stannous sulfide (#186), at 1.5 GPa; MS1; enthalpy difference with respect to the B1 phase: 162.7 meV atom⁻¹
ordered Mg$_{0.5}$Zn$_{0.5}$S (#156); rSCAN; cell volume per atom: 21.0 Å³ per atom